Computed values

Phosphorus at the oxygen position (next to 1 Fe and 3 La) in La$_{3}$FeO$_{6}$ (R3) (1 in every 18 substituted) was studied in PBE+U, where its net spin moment of the cell equals 14 μB and its largest spin moment on one atom equals 4.126 μB.

A neutral magnesium vacancy (site 2 of 2) in Mg$_{2}$GaAl$_{3}$O$_{8}$ (P1) (28-atom host supercell) was studied in r²SCAN, where its net spin moment of the cell equals 2 μB and its largest spin moment on one atom equals 0.517 μB.

Lead at the indium position (site 2 of 2) in InGa$_{2}$N$_{3}$ (P3m1) (1 in every 6 substituted) was studied in GGA-PBE (remark: doubtful), where its net spin moment of the cell equals 0.125 μB and its largest spin moment on one atom equals 0.033 μB.

Neutral interstitial tungsten in WO$_{2}$ (P6$_{3}$/mmc) (24-atom host supercell) was studied in rev-vdW-DF2 (remark: doubtful), where its net spin moment of the cell equals 0.361 μB and its largest spin moment on one atom equals 0.593 μB.